compound, symmetry, system, functional, remark, result, measured
SnPtO₄, "Cmmm, orthorhombic", "(100) biaxial strain, ε = -0.75%", rev-vdW-DF2, -, average volume per atom 11.6 Å³/atom, -
CrAs, "I4₁md, tetragonal", -, PBEsol+SOC, -, magnetic moment 1.40 μB per atom, "CrAs (zincblende, F-43m): saturation moment per atom 1.5 μB (film, 300 K, epitaxial on GaAs(001), field in plane, SQUID magnetometry)"
Ba₂SnSb₂, "Immm, orthorhombic", using the Ba₂SnBi₂ cell parameters, DFT-r2SCAN, -, electronic density of states near the Fermi level (within about 0.2 eV) 0.379 states/eV per atom, -
1T-PdSe₂, -, -, r2SCAN+D3(BJ), -, E_f -0.32 eV atom⁻¹, -
TiNi₂Al₅, "I4/mmm, tetragonal", -, EAM (force field), doubtful: it relaxed to a cell whose proportions differ from the given one's by over 8%, elastic stiffness constant C44 40.83 GPa; ν_VRH 0.310; polycrystalline longitudinal sound velocity 5.319 km s⁻¹; transverse wave speed c_T in a polycrystalline solid 2.793 km s⁻¹; θ_D^el 372.4 K, -
CaPt₂ZnGe, "P4/nmm, tetragonal", -, DFT-HSE06, -, average volume per atom 18.6 Å³/atom, -
NiVO₄, "P2/c, monoclinic", 4.5 GPa, DFT-PBEsol, -, electronic density of states near the Fermi level (within about 0.4 eV) 0.444 states/eV per atom; spin polarisation of the electronic states near the Fermi level 30.91 %; maximum spin magnetic moment on a single atom 0.547 μ_B, -
Mg₇NiO₈, "P4/mmm, tetragonal", -, DFT-r2SCAN, -, maximum spin magnetic moment on a single atom 1.682 μ_B, -